Computed values

1. Na1 Nb1 S2 (No. 194): r²SCAN + SOC valence-band spin-splitting energy 0.00 meV, VB spin-splitting coefficient α 0.00 eV Å, magnitude of the conduction-band spin splitting 0.00 meV, CB spin-splitting coefficient α 0.00 eV Å
2. Cu1 Fe4 Ti5 (No. 123): DFT-r2SCAN first-neighbor distance r(Ti–Fe) 2.54 Å, first-neighbor distance r(Ti–Cu) 2.66 Å
3. As2 Ba1 Mg2 (No. 139): DFT-HSE06 calculated energy band gap 1.1 eV
4. Ti3Sb (Cmcm): DFT-r2SCAN C11 186 GPa, C12 84.3 GPa, C13 88.3 GPa, C22 206 GPa, C23 53.9 GPa, C33 222 GPa